{"formula": "yttrium hexaboride (YB6)", "sg": "Pm-3m, No. 221", "case": "(211) slab", "xc": "r²SCAN", "surface energy σ [J m⁻²]": 1.9}